{"formula": "Au2TiTe3", "sg": "C2/m, monoclinic", "case": "(20-1)-oriented surface, top layer Te, then Te and TiTe", "xc": "r2SCAN+rVV10", "electron work function [eV]": 4.61}
{"formula": "LaNiRuSi2", "sg": "I-4m2, tetragonal", "case": "(001)-oriented surface, top layer a half-occupied layer of La, then Si", "xc": "r²SCAN", "electron work function [eV]": 2.21}
{"formula": "Th3Tl5", "sg": "Cmcm, orthorhombic", "case": "(001)-oriented surface, top layer Tl, then 2 Th", "xc": "r²SCAN", "electron work function [eV]": 3.69}
{"formula": "rocksalt TiC", "sg": "Fm-3m, cubic", "case": "(111)-oriented surface, top layer a half-occupied layer of Ti, then C", "experimental value": "work function 4.7 eV ((111) face)", "xc": "r²SCAN", "electron work function [eV]": 2.50}
{"formula": "CsCl-type FeSi", "case": "(111)-oriented surface, top layer Fe, then Si", "xc": "r²SCAN", "electron work function [eV]": 4.16}
{"formula": "ScZn2", "sg": "P63/mmc", "case": "(10-11) surface, ending in half a plane of ScZn over Sc", "xc": "r²SCAN", "electron work function [eV]": 3.41}
{"formula": "Co2TaAl", "sg": "Fm-3m, cubic", "case": "(100)-oriented surface, top layer a half-occupied layer of Co, then TaAl", "xc": "r²SCAN", "electron work function [eV]": 4.18}
{"formula": "LaNi2Si", "sg": "R-3m, rhombohedral", "case": "(0001)-oriented surface, top layer a half-occupied layer of La, then Ni", "xc": "r²SCAN", "electron work function [eV]": 1.79}
{"formula": "CrRhSnO6", "sg": "P42nm", "case": "(001) surface, ending in half a plane of SnO2 over CrO2", "xc": "r²SCAN", "electron work function [eV]": 5.20}
{"formula": "Heusler Ni2MnIn", "case": "(111)-oriented surface, top layer a half-occupied layer of Ni, then In", "xc": "r²SCAN", "electron work function [eV]": 4.34}
{"formula": "Ag3BiO4", "sg": "P-43n, cubic", "case": "(111)-oriented surface, top layer a half-occupied layer of Bi, then O", "xc": "r²SCAN", "electron work function [eV]": 4.87}
{"formula": "TiMnAl2", "sg": "P4/mmm, tetragonal", "case": "(100)-oriented surface, top layer a half-occupied layer of Al, then TiMn", "xc": "r²SCAN", "electron work function [eV]": 4.09}